Computed values

HSE06+D3(BJ) gives a neutral Pt vacancy in Hf2PtS6 (P-3m1) (36-atom cell) a calculated widest DOS gap near the Fermi level E_F of 1.164 eV and a calculated gap between the highest occupied and lowest unoccupied levels of 1.164 eV. DFT-HSE06 gives a neutral S interstitial in Pd3AgS4 (P42/m) (32-atom cell) a calculated widest DOS gap near the Fermi level E_F of 0.431 eV and a calculated gap between the highest occupied and lowest unoccupied levels of 0.000 eV. DFT-HSE06 predicts that the point defect Zn_Na in trigonal KNaOsCl6 (P312) (on 1 of 6 sublattice sites) (remark: doubtful: the cells may differ in a second way, such as a distortion that only some of them made, so their differences needn't come from the stated change) has a calculated widest DOS gap near the Fermi level E_F of 0.942 eV and a calculated gap between the highest occupied and lowest unoccupied levels of 0.214 eV. DFT-HSE06 predicts that the point defect B_Ge in stannite-type copper cobalt germanium sulfide (on 1 of 4 sublattice sites) (remark: not the ground state; doubtful: the moment doesn't fit the electron count, so bands are partly filled on this k-mesh) has a calculated widest DOS gap near the Fermi level E_F of 1.150 eV, a calculated gap between the highest occupied and lowest unoccupied levels of 0.000 eV, a net magnetic moment of the simulation cell (spin only) of 11.5 Bohr magnetons and a highest spin magnetic moment among all atomic sites of 2.506 Bohr magnetons. DFT-PBEsol predicts that tetragonal CdZn5Te6 (P-4m2) has a calculated widest DOS gap near the Fermi level E_F of 1.089 eV and a calculated gap between the highest occupied and lowest unoccupied levels of 1.089 eV. r²SCANh predicts that melilite-type Sr2CuSi2O7 (remark: doubtful) has a calculated widest DOS gap near the Fermi level E_F of 2.742 eV. r²SCAN+rVV10 predicts that Pb substituting for In (next to 1 P and 3 S) in In5P3S3 (Pm) (1 in 15) has a calculated widest DOS gap near the Fermi level E_F of 0.486 eV and a calculated gap between the highest occupied and lowest unoccupied levels of 0.000 eV. DFT-r2SCAN predicts that the neutral point defect O_i in monoclinic In4Ga3BP8 (P2) (32-atom simulation cell) has a calculated widest DOS gap near the Fermi level E_F of 1.242 eV and a calculated gap between the highest occupied and lowest unoccupied levels of 1.242 eV.